Simulation summary

LiAgNp2O2Te2 (#115) | r2SCAN | hole effective mass in the ab plane: 3.0 m_0 | hole eff. mass (c direction): 11 m_0